First-principles data

1. P-6m2 TaN(10-10) on Fm-3m NbN(100): r²SCAN+rVV10 W_sep 1.84 J m⁻², minimum interfacial distance 2.05 Å, ΔΦ (TaN relative to NbN) 2.39 eV